Calculations on the (010) surface of NiCoAs₂ in Pnnm (d_slab = 12.5 Å) with PBEsol yield a surface energy per unit area of 1.20 J m⁻².

Calculations on the (101) surface of Na2Zn in I4/mcm (4.5 Å film) with PBE+D3(BJ) (remark: doubtful: it includes the strain energy of another functional's geometry) yield a surface energy per unit area of 0.41 J m⁻².

With PBE, we obtain for the (112̄0) surface of Bi₂SnZn in R3m (d_slab = 7.0 Å) a surface energy per unit area of 0.33 J m⁻².

Calculations on the (0001) surface of hexagonal TaSi₂ (d_slab = 6.6 Å) with PBE (remark: doubtful: it includes the strain energy of another functional's geometry) yield a surface energy per unit area of 2.38 J m⁻².

With PBEsol, we obtain for the (010) surface of Mn2CoNiP2 in P21/m (5.1 Å film) a surface energy per unit area of 2.32 J m⁻².

Calculations on the (11-20) surface of GaAlInP3 in P3m1 (4.0 Å film) with PBE (remark: doubtful: it includes the strain energy of another functional's geometry) yield a surface energy per unit area of 0.56 J m⁻².

Calculations on the (112̄0) surface of MoHfN₂ in P6̄m2 (d_slab = 5.9 Å) with PBEsol yield a surface energy per unit area of 2.47 J m⁻².

With EAM (force field), we obtain for the (001) surface of Cu (d_slab = 8.9 Å) a surface energy per unit area of 1.31 J m⁻². Experimentally, Cu (Fm-3m) has a mean surface energy of 1.65 J/m² (solid-vapour).

Calculations on the (001) surface of C49 TiSi2 in Cmcm (7.2 Å film) with PBE yield a surface energy per unit area of 1.61 J m⁻².

Calculations on the (100) surface of Be3Ni in I4/mmm (9.4 Å film) with PET-OMat-S (machine-learned potential) yield a surface energy per unit area of 2.33 J m⁻².

Calculations on the (010) surface of Sn₂Nb in Fddd (d_slab = 5.0 Å) with PBE yield a surface energy per unit area of 0.99 J m⁻².

Calculations on the (0001) surface of Fe3Sn in P63/mmc (6.4 Å film) with PBEsol yield a surface energy per unit area of 1.67 J m⁻².

With rigid-ion Morse (force field), we obtain for the (100) surface of SnZnO₃ in C2/m (d_slab = 6.3 Å) a surface energy per unit area of 1.00 J m⁻².

With PBE, we obtain for the (010) surface of NiPd₂IrGe₂ in P2₁/m (d_slab = 3.8 Å) a surface energy per unit area of 1.41 J m⁻².

Calculations on the (010) surface of AlIn₂PAs₂ in Cm (d_slab = 6.2 Å) with LDA yield a surface energy per unit area of 0.81 J m⁻².

With LDA, we obtain for the (110) surface of Au₄Ti in I4/m (d_slab = 13.6 Å) a surface energy per unit area of 1.63 J m⁻².

Calculations on the (110) surface of Al₂CoRu in P4/mmm (d_slab = 8.2 Å) with r2SCAN (remark: doubtful: it includes the strain energy of another functional's geometry) yield a surface energy per unit area of 2.46 J m⁻².

With PBEsol+D3(BJ), we obtain for the (110) surface of orthorhombic tridymite (SiO₂) in C222₁ (d_slab = 13.1 Å) (remark: doubtful: it includes the strain energy of another functional's geometry) a surface energy per unit area of 1.80 J m⁻². Experiment gives SiO2 (phase not stated) a mean surface energy of 0.2577 J/m² (powder, filler surface in air, sum of dispersion and polar components, gravimetric wetting measurement).

Calculations on the (010) surface of PdPtGe₂ in Pmn2₁ (d_slab = 11.4 Å) with PBEsol yield a surface energy per unit area of 1.55 J m⁻².

With PBE, we obtain for the (001) surface of Pd₄Se in P4̄2₁c (d_slab = 5.6 Å) (remark: doubtful: it includes the strain energy of another functional's geometry) a surface energy per unit area of 0.83 J m⁻².

Calculations on the (010) surface of ordered Ta₀.₅Nb₀.₅WSi₄ in Cmm2 (d_slab = 4.0 Å) with PBEsol yield a surface energy per unit area of 2.44 J m⁻².

With MACE-MPA-0 (machine-learned potential), we obtain for the (0001) surface of alpha2-AlTi₃ (d_slab = 6.9 Å) a surface energy per unit area of 1.72 J m⁻².

With PBEsol, we obtain for the (010) surface of thorium brannerite (Ti₂ThO₆) (d_slab = 5.7 Å) a surface energy per unit area of 1.04 J m⁻².

With r2SCAN, we obtain for the (010) surface of Ta₂O₅ in Cmmm (d_slab = 13.1 Å) (remark: doubtful: it includes the strain energy of another functional's geometry) a surface energy per unit area of 0.84 J m⁻².

Calculations on the (110) surface of AlCu in P4/mmm (d_slab = 4.1 Å) with PET-OMat-S (machine-learned potential) yield a surface energy per unit area of 1.19 J m⁻².

With PBE, we obtain for the (112̄0) surface of In₂CO in P3m1 (d_slab = 5.5 Å) a surface energy per unit area of 0.94 J m⁻².

Calculations on the (001) surface of SrZrO3 in Pnma (11.5 Å film) with PBEsol yield a surface energy per unit area of 1.22 J m⁻².

Calculations on the (001) surface of Zr₂HfN₃ in Immm (d_slab = 14.4 Å) with PET-OMAD-S (machine-learned potential) yield a surface energy per unit area of 2.70 J m⁻².

With EAM (force field), we obtain for the (111) surface of Al3Ni in Pm-3m (13.3 Å film) a surface energy per unit area of 1.26 J m⁻².

With PBEsol, we obtain for the (0001) surface of AlGaO₃ in R3̄ (d_slab = 17.7 Å) a surface energy per unit area of 1.12 J m⁻².

Calculations on the (112̄0) surface of HfBaN₂ in R3m (d_slab = 5.5 Å) with PBE (remark: doubtful: it includes the strain energy of another functional's geometry) yield a surface energy per unit area of 0.79 J m⁻².

With vdW-DF, we obtain for the (10-10) surface of TaMoN2 in P-3m1 (7.5 Å film) (remark: doubtful: it includes the strain energy of another functional's geometry) a surface energy per unit area of 2.07 J m⁻².